DFT results

We ran r2SCAN on ScNb₂C₃ (scandium niobium carbide) in Pnma and found that its net spin moment is 0.00 μB per atom.
When AuScS2 in P63/mmc is calculated with r2SCAN+rVV10, the net spin moment is 0.00 μB per atom.